Computed values

ωB97M-V//ωB97X-D3(BJ) predicts that gaseous HfCp2(OH) (name: bis(cyclopentadienyl)(hydroxo)hafnium) has a Hf 5d weight in the hole orbital created by vertical ionization of 68 %, a Hf 6s weight in the hole orbital created by vertical ionization of 15 %, a C 2p weight in the hole orbital created by vertical ionization of 12 %, a proportion of the orbital losing an electron on vertical ionization that is not described by the free atoms' occupied shells of 4 % and an RMS radius of the orbital vacated by vertical ionization of 1.8 Å.

ωB97M-V//ωB97X-D3(BJ) predicts that gaseous Hf(OtBu)3 (name: tris(tert-butoxo)hafnium) has a Hf 5d weight in the hole orbital created by vertical ionization of 53 %, a Hf 6s weight in the hole orbital created by vertical ionization of 41 %, a proportion of the orbital losing an electron on vertical ionization that is not described by the free atoms' occupied shells of 5 % and an RMS radius of the orbital vacated by vertical ionization of 1.7 Å.